Computed values

Formula & Symmetry & Case & Theory & Remark & Result & expt. \\
\hline
a-Ga$_{0.4}$O$_{0.6}$ & - & Cu$_{Ga}$ defect, mean over sites & HSE06 & this method missed its lab check; a learned potential made the glass & E$_C$ − E$_t$, vertical transition -2 → -1 1.51 eV & - \\
YIrGaAl$_4$ & P4/mmm, #123 & 193Ir Mössbauer resonance & r2SCAN & - & quadrupolar splitting for Ir 1.12 mm/s; EFG tensor eigenvalue V$_{zz}$ for Ir 7.25 ×10²¹ V/m²; η of the EFG at Ir 0.00 & - \\
CoNiSb & P4/nmm & - & r2SCAN & With all its spins parallel, the crystal lies 22 meV per spin above this order in r2SCAN, which is far less than in the model. So its spins don't follow the model, and none of these values can be relied on & Weiss temperature -183 K & - \\
CsK2OsBr8 & P2/m & - & r²SCAN+rVV10 & - & EFG tensor eigenvalue V$_{zz}$ for Os 35.6 ×10²¹ V/m²; η of the EFG at Os 0.08; magnitude of e²qQ/h at the Os site 739 MHz; highest pure quadrupole resonance frequency of osmium 370 MHz & - \\
ZrVAl & Imma, #74 & - & r²SCAN with spin–orbit coupling & - & magnetocrystalline anisotropy K 0.20 MJ/m³; E$_{MCA}$ 0.066 meV per magnetic atom & - \\
BaCrCoP2 & I-4m2 & - & r²SCAN with spin–orbit coupling & - & m$_L$(Cr) with spins along the c direction 0.001 Bohr magnetons; m$_L$(Co) with spins along the c direction 0.059 Bohr magnetons; m$_L$(P) with spins along the c direction 0.002 Bohr magnetons; orbital contribution to the Cr magnetic moment with spins oriented along the a axis -0.006 Bohr magnetons; orbital contribution to the Co magnetic moment with spins oriented along the a axis 0.070 Bohr magnetons; orbital contribution to the P magnetic moment with spins oriented along the a axis 0.002 Bohr magnetons & - \\
Ca$_3$IrO$_6$ & P2$_1$/c, #14 & - & r2SCAN & - & EFG tensor eigenvalue V$_{zz}$ for Ir -3.45 ×10²¹ V/m²; η of the EFG at Ir 0.65; magnitude of e²qQ/h at the Ir site 68.0 MHz; highest pure quadrupole resonance frequency of iridium 36.4 MHz & - \\
BaYAuSe$_3$ & Cmcm, #63 & 197Au Mössbauer resonance & r²SCAN+rVV10 & - & quadrupolar splitting for Au -1.00 mm/s; EFG tensor eigenvalue V$_{zz}$ for Au -8.34 ×10²¹ V/m²; η of the EFG at Au 0.92 & - \\
a-Al$_{0.9}$Sr$_{0.1}$O$_{1.45}$ in contact with GaN & - & - & r2SCAN & a learned potential made the glass & insulator mass density ρ 3.064 g/cm^3; optical dielectric constant of the insulator 2.660 & - \\
ScPd$_2$Au & Pmmn, #59 & 197Au Mössbauer resonance & r2SCAN & - & quadrupolar splitting for Au 1.55 mm/s; EFG tensor eigenvalue V$_{zz}$ for Au 14.5 ×10²¹ V/m²; η of the EFG at Au 0.14 & - \\
Sr$_4$Bi$_2$O$_9$ & P2$_1$/c, #14 & Cl$_{O}$ defect, site 4e at 0.46 0.03 0.69, in equilibrium with the phases into which the crystal would decompose & r²SCAN with HSE06 band edges & further charges may be stable & defect formation enthalpy with the Fermi energy at midgap 1.20 eV & - \\
Co(CO$_3$)(O$_2$) & P1, #1 & - & r²SCAN+U+rVV10 & - & mean net atomic charge of Co from Bader analysis 1.46 e; mean net atomic charge of C from Bader analysis 2.35 e; mean net atomic charge of O from Bader analysis -0.76 e & - \\
TaCo$_4$Al$_3$ & I4/mmm, #139 & - & r²SCAN with spin–orbit coupling & - & magnetocrystalline anisotropy K 0.36 MJ/m³; E$_{MCA}$ 0.055 meV per magnetic atom; anisotropy field 3.3 T; κ (magnetic hardness) 2.46; BH_max limit 15 kJ/m³ & - \\
Rb2PtI6 & Fm-3m & - & HSE06 with spin–orbit coupling & - & undoped thermopower S at 600 K with relaxation time inversely proportional to the DOS -753 μV K⁻¹; undoped thermopower S at 900 K with relaxation time inversely proportional to the DOS -527 μV K⁻¹ & - \\
KLiTiF$_6$ & P312, #149 & - & r2SCAN & - & √⟨u²⟩ per Cartesian component for K at 0 K 0.065 Å; √⟨u²⟩ per Cartesian component for Li at 0 K 0.093 Å; √⟨u²⟩ per Cartesian component for Ti at 0 K 0.047 Å; √⟨u²⟩ per Cartesian component for F at 0 K 0.072 Å & - \\
RhIrAsO$_6$ & P-31c, #163 & - & r2SCAN & - & electronic density of states N(E$_F$) with SO coupling 0.31 per eV per atom & - \\
CsHg$_2$AuCl$_8$ & P-1, #2 & 197Au Mössbauer resonance & r²SCAN+rVV10 & - & quadrupolar splitting for Au -0.81 mm/s; EFG tensor eigenvalue V$_{zz}$ for Au -7.56 ×10²¹ V/m²; η of the EFG at Au 0.15 & - \\
ZrFe$_5$Al$_7$ & Imm2, #44 & - & r²SCAN with spin–orbit coupling & - & magnetocrystalline anisotropy K 0.44 MJ/m³; E$_{MCA}$ 0.10 meV per magnetic atom; anisotropy field 1.7 T; κ (magnetic hardness) 1.15; BH_max limit 84 kJ/m³ & - \\
Ca$_2$NbO$_4$ & Pbam, #55 & - & r²SCAN shifted to the HSE06 gap & - & refractive index at 589 nm for light polarized along a 2.09; real part of the refractive index for E ∥ b at 589 nm 2.08; refractive index along the c axis at 589 nm 2.79 & - \\
Ti$_2$Co$_2$Pd & P4/mbm, #127 & - & r2SCAN & - & width of the magnon spectrum 591 meV; speed of the fastest magnons 42 km/s & - \\
BiCrO$_4$ & Fddd, #70 & - & r2SCAN & - & T$_C$ 170 K; T$_{MF}$ 220 K; Weiss temperature 220 K; width of the magnon spectrum 174 meV; spin-wave stiffness constant D 476 meV Å²; exchange stiffness 2.2 pJ/m & - \\
C$_{20}$H$_{18}$N$_2$O$_6$ & P-1, #2 & - & r²SCAN+rVV10 shifted to the HSE06 gap & - & direct contribution to the absorption coefficient at 589 nm 7.4 per μm & - \\
BaAg2SnS4 & I222 & - & GW (G0W0 from r²SCAN) & - & calculated bandgap energy 1.7 eV & band gap 1.77 eV (orthorhombic, single crystal) \\
YbIrGe & Pnma, #62 & - & r2SCAN & - & lowest plasmon frequency 16.75 eV; spectral extent of optical hyperbolicity 0.00 eV & - \\